Calculated properties

According to r2SCAN+D3(BJ)-ATM, a neutral Cu vacancy (site 2 of 2) in ScCu4In3O8 [P2/m] (32-atom cell, from the pure elements) (remark: doubtful: it includes the strain energy of another functional's geometry) has a formation energy of 1.37 eV.

According to r2SCAN, cesium substituting for barium in barium copper oxide (BaCu₂O₂) [#141] (1 of 6 replaced) has a total magnetization of the cell of 0.982 Bohr magnetons and a largest local magnetic moment (spin contribution) of 0.133 Bohr magnetons.

According to PET-OMat-S (machine-learned potential), scandium hafnium nitride (Sc₃HfN₄) [#65] has a cell volume per atom of 11.5 Å3/atom.

According to PET-OMat-S (machine-learned potential), the (010) surface of LaMoO4 [C2/c] (11.4 Å film) has a specific surface energy of 0.55 J m⁻².

According to r2SCAN, a neutral H interstitial in LuCo3B2 [P6/mmm] (36-atom cell, from the pure elements) has a formation energy of 0.12 eV.

At the r2SCAN level, a neutral nickel vacancy in cubic perovskite SrNiO₃ (40-atom supercell, referenced to the pure elements) (remark: doubtful: the cells may be in different spin or electronic states, so their differences needn't come from the stated change) shows a formation energy of 5.42 eV.

At the HSE06 level, a (110)-oriented surface of V₂MoPd intermetallic [#123] (slab thickness = 8.7 Å) shows a theoretical band gap of 0.00 eV.

At the PBEsol level, Ti₄MnIr intermetallic [#123] shows an a of 3.022 Å, a unit cell dimension c of 9.478 Å, a calculated density of 8.416 g/cm3, a mean nearest-neighbour distance of 2.605 Å and a shortest interatomic distance of 2.556 Å.

According to HISS, cadmium substituting for gold (next to 2 In, 2 Sb and 2 Sn) in gold indium tin antimonide (Au₄InSnSb₂) [#139] (1 of 16 replaced) has a DOS within ~0.4 eV of EF of 0.376 states/eV per atom.

At the HSE06 level, a slab model of the (001) surface of Sc₅Si₂Te₂ (slab thickness of about 11 Å, surface indexed in the ordered cell) shows a theoretical band gap of 0.00 eV.

At the r2SCAN+D3(BJ) level, Bi₂Sb₂Se₃Te₃ [#10] shows a theoretical band gap of 0.15 eV.

At the PBEsol level, a (001)-oriented surface of Sc₃Se₂S [#71] (slab thickness = 11.4 Å) shows a DOS within ~0.2 eV of EF of 0.503 states/eV per atom.

According to r2SCAN, rhenium substituting for zinc in chalcopyrite ZnSnP₂ [#122] (1 of 8 replaced) has an a of 5.662 Å, a unit cell dimension c of 11.31 Å, a doped-site bond distance d_avg, averaged over the 4 nearest neighbours of 2.275 Å and an atomic volume change ΔΩ/Ω0 of 0.233 %.

At the MACE-MPA-0 (machine-learned potential) level, FePd₄ intermetallic [#87] shows an elastic constant C44 of 94.99 GPa, a Hill-averaged Poisson ratio of 0.343, a longitudinal wave velocity of the polycrystalline aggregate of 4.769 km/s, a speed of sound (shear waves, polycrystal) of 2.332 km/s and a Debye temperature from elastic constants of 317.0 K.

According to LDA, Nb₃Au intermetallic [#223] has a DOS within ~0.4 eV of EF of 1.187 states/eV per atom.

According to PBEsol, Tl2TaSBr5 [I4mm] has a me* of 0.90 m_0.

According to HSE06, a neutral copper-on-zirconium antisite defect in Zr₄NiCu intermetallic [#124] (24-atom supercell, referenced to the pure elements) (remark: doubtful: it includes the strain energy of another functional's geometry) has a formation energy of 0.51 eV.

According to vdW-DF2, Al substituting for Nb in fergusonite YNbO4 [C2/c] (1 in 4) has a total magnetization of the cell of 2 Bohr magnetons and a largest local magnetic moment (spin contribution) of 0.495 Bohr magnetons.

At the HSE06 level, TiIr₂Ga intermetallic [#139] shows a DOS within ~0.4 eV of EF of 0.184 states/eV per atom.

At the MACE-MPA-0 (machine-learned potential) level, tungsten molybdenum carbide (WMoC) [#164] shows an elastic constant C44 of 107.4 GPa, a Hill-averaged Poisson ratio of 0.320, a longitudinal wave velocity of the polycrystalline aggregate of 5.670 km/s, a speed of sound (shear waves, polycrystal) of 2.916 km/s and a Debye temperature from elastic constants of 418.6 K.

At the SG4 level, a (110)-oriented surface of VRuGa intermetallic [#107] (slab thickness = 10.6 Å) (remark: doubtful: it includes the strain energy of another functional's geometry) shows a specific surface energy of 2.05 J m⁻².

At the PBEsol level, a (110)-oriented surface of lanthanum thallium sulfide (LaTl₅S₄) [#12] (slab thickness = 8.1 Å) shows a theoretical band gap of 1.42 eV.

At the WC level, a neutral O vacancy (site 3 of 3) in Ba2LaTi2O7 [I4/mmm] (24-atom cell, from the pure elements) (remark: doubtful: it includes the strain energy of another functional's geometry) shows a formation energy of 6.13 eV.

According to PBEsol, BaRhAg₂In₄ intermetallic [#166] has a theoretical band gap of 0.00 eV.

At the r2SCAN level, SiSn [#95] shows a theoretical band gap of 0.19 eV.

According to r2SCAN+SOC, a neutral iridium-on-indium antisite defect in ZrIr₂In intermetallic [#123] (simulation box of 32 atoms) has a DOS within ~0.4 eV of EF of 0.342 states/eV per atom.

According to v2-sregTM, scandium hafnium sulfide (Sc₂HfS₄) [#65] has a DOS within ~0.4 eV of EF of 0.430 states/eV per atom.

At the PBEsol level, a (100)-oriented surface of calcium aluminum telluride (CaAl₂Te₄) [#97] (slab thickness = 16.0 Å) shows a CBM depth below vacuum of 3.98 eV.

At the r2SCAN level, the (110) surface of WCo3Al2 [P4/mmm] (5.8 Å film) shows a specific surface energy of 2.82 J m⁻².

At the MACE-MPA-0 (machine-learned potential) level, silicon substituting for arsenic in Ag₃AsSe₄ [#215] (1 of 4 replaced) shows an energy of substitution of -1.20 eV.

At the r2SCAN level, the (110) surface of Ni3ZnAl2 [P4/mmm] (4.1 Å film) shows a mean nearest-neighbour distance of 2.434 Å, a z_max − z_min of the slab's atomic positions of 2.310 Å and a shortest interatomic distance of 2.415 Å.

According to N12, a neutral chlorine-on-germanium antisite defect in Y₂GeCl₂ [#166] (35-atom supercell, referenced to the pure elements) (remark: doubtful: it includes the strain energy of another functional's geometry) has a formation energy of -1.43 eV.